Simulation summary

rev-vdW-DF2//r²SCAN+rVV10 run on initially bare a-HfO2 with 7.5 HF adsorbed per nm², reaction HF(g) → HF(surface, split or whole), 1.20 nm² cell (remark: not checked against measurements; a rebuilt layer, which a real surface needn't reach; one patch of a glass that a learned potential made) finished: average ΔE of reaction over the coverage range from zero to the present coverage = -1.50 eV, mean reaction energy between 5.0 nm⁻² and this coverage = -1.14 eV
r²SCAN+rVV10 run on initially bare α-quartz SiO2(0001), closed by siloxane bridges, after replacing 3.5 O per nm² by 2 F each, reaction O(surface) + 2 HF(g) → 2 F(surface) + H2O(g), 1.44 nm² cell (remark: not checked against measurements; a rebuilt layer, which a real surface needn't reach) finished: average ΔE of reaction over the coverage range from zero to the present coverage = -1.64 eV, mean reaction energy between 2.8 nm⁻² and this coverage = -2.77 eV
HSE06//r²SCAN+rVV10 run on originally adsorbate-free bixbyite In2O3(111) following oxygen-to-bromine exchange (3.4 O removed per nm², 2 Br added per O removed), reaction O(surface) + 2 HBr(g) → 2 Br(surface) + H2O(g), 1.78 nm² cell (remark: not checked against measurements; a rebuilt layer, which a real surface needn't reach) finished: average ΔE of reaction over the coverage range from zero to the present coverage = -2.33 eV, mean reaction energy between 1.7 nm⁻² and this coverage = -1.61 eV
r²SCAN+rVV10 run on initially bare NiAl(110), after adsorbing 13.0 S per nm², reaction 1/2 S2(g) → S(surface), 0.92 nm² cell (remark: this method missed its lab check; a rebuilt layer, which a real surface needn't reach) finished: average ΔE of reaction over the coverage range from zero to the present coverage = -1.98 eV, mean reaction energy between 8.7 nm⁻² and this coverage = -1.44 eV
HSE06//r²SCAN+rVV10 run on initially bare Si0.5Ge0.5(100), with buckled dimers (p(2×2)), after adsorbing 1.6 HCl per nm², reaction HCl(g) → HCl(surface, split or whole), 1.23 nm² cell (remark: r2SCAN+rVV10 missed its lab check on metals; one random arrangement of the alloy) finished: average ΔE of reaction over the coverage range from zero to the present coverage = -2.27 eV, mean reaction energy between 0.8 nm⁻² and this coverage = -2.27 eV
r²SCAN+rVV10 run on initially clean Al(100) after adsorption of 6.3 H atoms per nm², reaction H(g) → H(surface), 1.27 nm² cell (remark: this method missed its lab check) finished: average ΔE of reaction over the coverage range from zero to the present coverage = -2.37 eV
HSE06//r²SCAN+rVV10 run on rearranged form of fluorinated β-Ga2O3(010), with terminal F and bridging F, after replacing 1.5 O per nm² by 2 F each, reaction O(surface) + 2 HF(g) → 2 F(surface) + H2O(g), 1.37 nm² cell (remark: not checked against measurements) finished: average ΔE of reaction over the coverage range from zero to the present coverage = -0.81 eV, mean reaction energy between 0.7 nm⁻² and this coverage = -1.16 eV
r²SCAN+rVV10 run on AlN(0001) having three Al–NH2 and one Al–NH3 per four top-layer Al atoms, with 9.0 Al–NH2 per nm² then converted to Al–Br, reaction NH2(surface) + HBr(g) → Br(surface) + NH3(g), 1.00 nm² cell (remark: not checked against measurements; a rebuilt layer, which a real surface needn't reach; the polar slab has an unscreened field) finished: average ΔE of reaction over the coverage range from zero to the present coverage = -0.40 eV, mean reaction energy between 6.0 nm⁻² and this coverage = 0.13 eV